When Na4FeO3 (Cc) is calculated with r²SCAN+U shifted to the HSE06 gap, the b-axis refractive index at 589 nm is 1.80, the RI at 589 nm (vibration direction 38° from a) is 1.82 and the principal refractive index at 589 nm (axis inclined 14° to c) is 1.88.

We ran r²SCAN+rVV10 shifted to the HSE06 gap on tetragonal TlIBr (I4/mmm, #139) and found that its refractive index at 589 nm (E ⊥ c) is 2.15 and its RI at 589 nm (along c) is 3.48.

When orthorhombic BaCaCdAs2 (Cmc21, #36) is calculated with r²SCAN+rVV10 shifted to the HSE06 gap, the index of refraction along a at a wavelength of 589 nm is 3.83, the b-axis refractive index at 589 nm is 4.08 and the RI at 589 nm (along c) is 3.53.

We ran r²SCAN+U shifted to the HSE06 gap on rhombohedral Mn2HfSnO6 (R3, #146) and found that its refractive index at 589 nm (E ⊥ c) is 2.05 and its RI at 589 nm (along c) is 2.01.

When Li7(NH)3(NH2) (Pna21) is calculated with r²SCAN shifted to the HSE06 gap, the index of refraction along a at a wavelength of 589 nm is 1.79, the b-axis refractive index at 589 nm is 1.81 and the RI at 589 nm (along c) is 1.78.

We ran r²SCAN shifted to the HSE06 gap on orthorhombic Ba2HfF8 (Pnma, #62) and found that its index of refraction along a at a wavelength of 589 nm is 1.57, its b-axis refractive index at 589 nm is 1.58 and its RI at 589 nm (along c) is 1.58.

We ran r²SCAN+rVV10 shifted to the HSE06 gap on Ca2SeI2 (R-3m) and found that its refractive index at 589 nm (E ⊥ c) is 2.13 and its RI at 589 nm (along c) is 2.12.

We ran r²SCAN+rVV10 shifted to the HSE06 gap on tetragonal Rb2CaI2Br2 (I4/mmm, #139) and found that its refractive index at 589 nm (E ⊥ c) is 1.78 and its RI at 589 nm (along c) is 1.81.